DFT results

According to HSE06, a threefold-coordinated Si atom with one dangling bond and three C neighbours, near the interface between SiO<sub>2</sub> and 4H-SiC(11-20) (0.8 Å into the 4H-SiC from interface 1, Fermi level at the VBM of 4H-SiC, against H2 molecules) (remark: one site in one model; not checked against measurements) has an E<sub>form</sub>(q = +1) with respect to the H-passivated site of 0.03 eV, an E<sub>form</sub>(q = 0) with respect to the H-passivated site of 1.60 eV and an E<sub>form</sub>(q = -1) with respect to the H-passivated site of 4.42 eV. According to HSE06, a Si dangling bond (backed by three Si, a centre of the Pb family) near the interface of interface between SiO<sub>2</sub> and Si(110) (0.8 Å on the Si side of interface 2, E<sub>F</sub> − E<sub>VBM</sub>(Si) = 0, against free H<sub>2</sub> molecules) (remark: one site in one model; not checked against measurements) has an E<sub>form</sub>(q = +1) with respect to the H-passivated site of 0.93 eV, an E<sub>form</sub>(q = 0) with respect to the H-passivated site of 1.09 eV and an E<sub>form</sub>(q = -1) with respect to the H-passivated site of 2.23 eV. At the r2SCAN level, a Ge dangling bond back-bonded to three O atoms near the GeO<sub>2</sub>/Ge(001) interface (depth 3.6 Å in a-GeO<sub>2</sub> from interface 2, Fermi level at the Ge valence-band maximum, referenced to H<sub>2</sub> molecules) (remark: one site in one model; not checked against measurements) shows an E<sub>form</sub>(q = 0) with respect to the H-passivated site of 1.20 eV and an E<sub>form</sub>(q = -1) with respect to the H-passivated site of 1.54 eV. According to r2SCAN, an N dangling bond (back-bonded to two Si) near the SiO<sub>2</sub>/Si<sub>3</sub>N<sub>4</sub> interface (6.0 Å into the amorphous Si3N4 from interface 2, Fermi level at the VBM of amorphous Si3N4, against H2 molecules) (remark: one site in one model; not checked against measurements) has an E<sub>form</sub>(q = +1) with respect to the H-passivated site of 3.16 eV, an E<sub>form</sub>(q = 0) with respect to the H-passivated site of 2.49 eV and an E<sub>form</sub>(q = -1) with respect to the H-passivated site of 3.30 eV. At the HSE06 level, a Si dangling bond (backed by three Si, a centre of the Pb family) near the interface of SiO<sub>2</sub>/Si<sub>0.75</sub>Ge<sub>0.25</sub>(110) interface with the Si<sub>0.75</sub>Ge<sub>0.25</sub> strained to Si (0.8 Å into the Si0.75Ge0.25 from interface 2, Fermi level at the VBM of Si0.75Ge0.25, against H2 molecules) (remark: one site in one model; not checked against measurements) shows an E<sub>form</sub>(q = +1) with respect to the H-passivated site of 1.13 eV, an E<sub>form</sub>(q = 0) with respect to the H-passivated site of 1.08 eV and an E<sub>form</sub>(q = -1) with respect to the H-passivated site of 1.94 eV. According to HISS, a Ga dangling bond back-bonded to three N atoms near the interface of Si<sub>3</sub>N<sub>4</sub> on the polar faces of Al<sub>0.25</sub>Ga<sub>0.75</sub>N (0.6 Å into the Al0.25Ga0.75N from interface 1, the metal face, (0001), of Al0.25Ga0.75N against Si3N4, Fermi level at the VBM of Al0.25Ga0.75N, against H2 molecules) (remark: one site in one model; the defect moves or rebonds away from this site; not checked against measurements) has an E<sub>form</sub>(q = -1) with respect to the H-passivated site of 4.23 eV.